First-principles data

r2SCAN+rVV10 gives Pt5Pd in P4/mmm a volume of 15.0 Å³ per atom.
SevenNet-0 (machine-learned potential) gives SnTi3C2Se2 in P3m1 (at 2 GPa) a volume of 15.1 Å³ per atom.
SevenNet-l3i5+D3(BJ) (machine-learned potential) predicts that BiTeF in P3m1 has a volume of 24.7 Å³ per atom.
Stillinger-Weber (force field) gives Hg5ZnS2Te4 in P3m1 (+1% uniaxial strain along [1-100]) a volume of 29.7 Å³ per atom.